Calculated properties

## orthorhombic InGaAlP3 [C2221, no. 20]
GGA-PBEsol results
remark: doubtful
CBM effective mass: 0.44 m0

## orthorhombic SiO2 [Fddd, no. 70], +3.6% strain along [001], no Poisson relaxation
GGA-PBEsol results
CBM effective mass: 0.51 m0
experimental value: SiO2 (amorphous): electron mass 0.5 m_e (film, tunnelling effective mass, thermally grown thin oxide, Fowler-Nordheim tunnelling)

## NaLiNb2O6 [R3], at 6 GPa
GGA-PBE results
CBM effective mass: 1.66 m0

## moschelite (HgI) [I4/mmm]
BLYP+D3(BJ) results
remark: doubtful: it relaxed to a cell whose proportions differ from the given one's by over 8%
CBM effective mass: 0.13 m0

## 2H-WSSe [P63mc], -2% biaxial strain in the (0001) plane
LDA results
CBM effective mass: 0.39 m0

## rhombohedral ordered In0.5Ga0.5S [R3m, no. 160]
GGA-PBE results
CBM effective mass: 0.16 m0

## rhombohedral Cs3LuCl3Br3 [R3m, no. 160], pressure: 1.5 GPa
GGA-PBEsol results
CBM effective mass: 0.39 m0

## monoclinic Ca3Mg3N4 [P2/m, no. 10]
GGA-PBE results
CBM effective mass: 0.13 m0